Formula  Space group  System  Method  Remark  Result
bare rutile SnO2(110)  -  recoil ejection of O from the surface, kick 50° from the outward normal at a random open azimuth to the O atom, which has 2 O-Sn bonds to the surface and is outermost, 1.29 nm² cell at 0 K  r2SCAN meta-GGA  on a coarse k-mesh that may miss the band edges  calculated slab E_g before the momentum kick 1.42 eV
LiF  No. 225  (210) surface plane, 16.1 Å slab, relaxed in the 1×1 cell, cut between atomic planes 0.89 Å apart, with Li and F outermost on both sides  r2SCAN meta-GGA  on a k-mesh that may miss the band edges  calculated slab bandgap with surface states 7.61 eV
H-passivated Si(100)-2×1 (one H on every dimer atom) after H-to-I exchange at an areal density of 0.8 nm⁻²  -  recoil ejection of I from the surface, kick along the outward normal to the I atom, which has 1 I-Si bond to the surface and is outermost, 1.18 nm² cell at 0 K  r2SCAN meta-GGA  on a coarse k-mesh that may miss the band edges  calculated slab E_g before the momentum kick 1.70 eV
CdSe  No. 186  (101̄0) surface plane, wurtzite structure, 18.8 Å slab, relaxed in the 1×1 cell, cut between atomic planes 2.50 Å apart, with Cd and Se outermost on both sides  r2SCAN meta-GGA  on a k-mesh that may miss the band edges  calculated slab bandgap with surface states 1.36 eV
rearranged form of amorphous SiO2 with free OH, then modified (added HCl: 2.8 per nm²)  -  recoil ejection of H from the surface, kick along the outward normal to the H atom and not to its ligands, which has 1 H-Cl bond to the surface or its ligands and lies 0.90 Å below the highest atom, 1.45 nm² cell at 0 K  r2SCAN meta-GGA  a learned potential made the glass; on a coarse k-mesh that may miss the band edges  calculated slab E_g before the momentum kick 6.19 eV